We ran SevenNet-l3i5 (machine-learned potential) on Cu3Cd3TeS3Se2 (#8) and found that its mean atomic volume is 24 Å3/atom.